Simulation summary

1. MgAl (space group P4/mmm): DFT (r2SCAN) states at the Fermi level 0.37 per eV per atom
2. NbMoFe4 (space group #216): DFT (r2SCAN) states at the Fermi level 0.66 per eV per atom
3. ZrNiRhCu (space group #47): DFT (r2SCAN) states at the Fermi level 0.22 per eV per atom
4. Y4Sb2PTe (space group #10): r2SCAN+rVV10 states at the Fermi level 0.24 per eV per atom
5. Rh5GeB2 (space group #71): DFT (r2SCAN) states at the Fermi level 0.50 per eV per atom
6. Sr2Ag3Sn2 (space group #12): DFT (r2SCAN) states at the Fermi level 0.24 per eV per atom
7. TiMnSi (space group #189): DFT (r2SCAN) states at the Fermi level 0.44 per eV per atom
8. Gd3Al2 (space group P42/mnm): DFT (r2SCAN) states at the Fermi level 0.52 per eV per atom